Computed values

| crystal | symmetry | functional | remark | formation energy per atom [eV atom⁻¹] |
|---|---|---|---|---|
| Sn3HfSSe7 | No. 156 | HSE06+D3(BJ) | - | -0.73 |
| intermetallic SrMgCu | No. 129 | r2SCAN meta-GGA | - | -0.03 |
| In2Al3As3Bi2 | No. 160 | optB88-vdW | doubtful: it includes the strain energy of another functional's geometry | -0.18 |
| Zr6CN5 | No. 155 | HSE06 hybrid DFT | - | -1.24 |